First-principles data

Formula; Space group; Functional; Remark; Highest phonon wavenumber at q = 0 (without LO–TO splitting) [cm^-1]
orthorhombic InGaB2As4; Amm2; hybrid DFT (HSE06); without LO-TO splitting; 615
tetragonal Lu3LiAl2 intermetallic; P4/mmm; hybrid DFT (HSE06); without LO-TO splitting; 314